DFT results

α-Sr₃P₂O₈ in No. 166; PBEsol; enthalpy of formation: -3.01 eV per atom [expt.: formation enthalpy = -987.3 kcal/mol, or -3.293 eV/atom (298 K)]
Nb₂NiSi₂ in No. 71, neutral niobium vacancy, pure-element reservoirs, 35-atom supercell; HSE06 (remark: doubtful: it includes the strain energy of another functional's geometry); ΔEf: 4.13 eV
BaMgSi in No. 62, (010)-oriented surface, 7.1 Å thick film; PBEsol; mean nearest-neighbour distance: 2.882 Å; geometric slab thickness excluding atomic radii: 5.016 Å; minimum distance between any two atoms: 2.663 Å
Cu₂InAlTe₄ in No. 82, (100)-oriented surface, 12.2 Å thick film; r²SCAN+D4; valence band maximum below the vacuum level: 4.86 eV
ordered Ta₀.₃₇₅Nb₀.₆₂₅N in No. 187, carbon atom occupying a nitrogen lattice site (site 1 of 4), with 4.17% carbon; PBEsol; electronic DOS in a window of about ±0.4 eV centered on the Fermi energy: 0.224 states/eV per atom
MgCd₂Hg₂Te₅ in No. 8, zinc atom occupying a mercury lattice site (site 1 of 2), 1 out of 6; PET-MAD-S 1.6 (machine-learned potential); energy of substitution: -0.73 eV
Mg₄Pt₅Al in No. 123; PBEsol; elastic stiffness coefficient c33: 179.3 GPa; elastic stiffness coefficient c44: 85.77 GPa; Poisson's ratio νH in the Hill approximation: 0.306; longitudinal wave velocity of the polycrystalline aggregate: 4.381 km/s; vt (polycrystal): 2.317 km/s; Debye temperature from elastic constants: 311.6 K
Mg₉In₄ in No. 87, gold atom occupying a magnesium lattice site (site 3 of 3), 1 out of 27; r²SCAN+SOC (remark: doubtful: it includes the strain energy of another functional's geometry); energy of substitution: -0.66 eV
Sc₃Zr₂Co₂ in No. 12, (001)-oriented surface, 7.4 Å thick film; HSE06 (remark: doubtful: it includes the strain energy of another functional's geometry); γ_surf: 1.55 J/m2
CaMg₃ in No. 194, (101̄1)-oriented surface, 3.9 Å thick film; HSE06; calculated energy band gap: 0.00 eV
CoNi₅ in No. 123, (101)-oriented surface, 4.8 Å thick film; PBEsol; γ_surf: 2.73 J/m2
PdPtS₄ in No. 43; PET-OMat-S (machine-learned potential) (remark: doubtful: the cell and its end members may not have kept one structure); excess enthalpy over a mechanical mixture of Pnnm PtS₂ and Pnnm PdS₂: 16.2 meV per atom
linzhiite (FeSi₂), tantalum atom occupying an iron lattice site, 1 out of 8; AM05; electronic DOS in a window of about ±0.4 eV centered on the Fermi energy: 0.489 states/eV per atom
ZrTiSi4 in P-1; HSE06; electronic DOS in a window of about ±0.4 eV centered on the Fermi energy: 0.203 states/eV per atom
LaRuNAs in P4/nmm, neutral La vacancy, 32-atom cell; PBEsol; electronic DOS in a window of about ±0.4 eV centered on the Fermi energy: 0.422 states/eV per atom
Ge₂Te₃, aluminum atom occupying a germanium lattice site (4-fold site) in a sheet, with 25% aluminum; HSE06; electronic DOS in a window of about ±0.4 eV centered on the Fermi energy: 0.345 states/eV per atom
ThAsS in No. 129, neutral sulfur vacancy, pure-element reservoirs, 24-atom supercell; LDA (remark: doubtful: it includes the strain energy of another functional's geometry); ΔEf: 4.87 eV
Ti3Pd4In2 in P-3m1, (10-10) surface, 15.4 Å film; MACE-MPA-0 (machine-learned potential); γ_surf: 1.41 J/m2
Ca₂MgPd₂ in No. 71, (100)-oriented surface, 4.3 Å thick film; PBEsol; WF: 3.22 eV
Pb₄Sn₃S₂Te₅ in No. 1, aluminum atom occupying a tin lattice site (next to 3 S and 3 Te), 1 out of 6; mBEEF (remark: doubtful: it includes the strain energy of another functional's geometry); energy of substitution: -0.35 eV
Ti5NbC3N3 in P3m1, neutral Ti vacancy (site 4 of 5), 48-atom cell, from the pure elements; PBEsol; ΔEf: 5.69 eV
UVC₂ in No. 62, (100)-oriented surface, 13.8 Å thick film; CHGNet 0.3.0 (machine-learned potential); γ_surf: 2.40 J/m2
Ga₈TeSe₅S₂ in No. 156, neutral gallium vacancy (site 5 of 8), pure-element reservoirs, 48-atom supercell; rVV10; ΔEf: 2.17 eV
TlInCl₆ in No. 5; r²SCAN+D3(BJ); enthalpy of formation: -1.17 eV per atom